Simulation summary

At the time-dependent r2SCAN level, U2RuC2 (space group I4/mmm) shows a position of the main maximum of −Im(1/ε) in TD-DFT of 34.7 eV.